Computed values

| formula | space group | system | functional | result |
|---|---|---|---|---|
| TiSe2 | - | sheet, +3% in-plane biaxial strain | GGA-PBEsol | average DOS within approximately ±0.4 eV of the Fermi level 0.260 states/eV per atom |
| Al3GaP2N2 | Cmc21 | - | GGA-PBE | mass density 3.272 g/cm3; average nearest-neighbor distance ⟨d_NN⟩ 2.049 Å; a-axis length 7.048 Å; cell length b 12.18 Å; unit cell dimension c 5.690 Å; average distance from N to its 4 nearest neighbors 1.979 Å |